W2Gd2O9 (Cmcm, No. 63) | r2SCAN | average atomic basin volume of gadolinium from Bader analysis: 14.5 Å³ | average atomic basin volume of tungsten from Bader analysis: 8.9 Å³ | average atomic basin volume of oxygen from Bader analysis: 13.0 Å³
In2Cu2Rh2ZrHf (P-4m2, No. 115) | r2SCAN | reflectance at 450 nm: 53 % | reflectance at 550 nm: 42 % | reflectance at 633 nm: 36 % | reflectance at 650 nm: 37 %
Zn5Y6Si (Cmmm, No. 65) | r2SCAN | reflectance at 450 nm: 52 % | reflectance at 550 nm: 53 % | reflectance at 633 nm: 54 % | reflectance at 650 nm: 54 %
Sr3NF3 (Pm-3m, No. 221) | HSE06 | calculated smallest direct gap: 2.26 eV | calculated E_g (with SOC): 2.23 eV
Al3Mn2Ti3 (Immm, No. 71) | r2SCAN | elastic modulus c44: 108 GPa | elastic modulus c55: 88.6 GPa | elastic modulus c66: 122 GPa
MoBr2Cl3 (P-1, No. 2) | r2SCAN+U+rVV10 | E_form: -0.73 eV atom⁻¹
Ga2RaSb2O7 (R32, No. 155) | HSE06 | calculated smallest direct gap: 4.70 eV | calculated E_g (with SOC): 4.42 eV | calculated lowest direct bandgap including spin-orbit interaction: 4.68 eV
Rb3Mn2I2Cl5 (I4/mmm) | r2SCAN+U+rVV10 | Rb 4p electron count per atom (filled states): 6.0 | DOS-weighted average of E − E_VBM over occupied Rb 4p states: -9.35 eV | Mn 3d electron count per atom (filled states): 5.2 | DOS-weighted average of E − E_VBM over occupied Mn 3d states: -3.01 eV | I 5p electron count per atom (filled states): 5.7 | DOS-weighted average of E − E_VBM over occupied I 5p states: -0.65 eV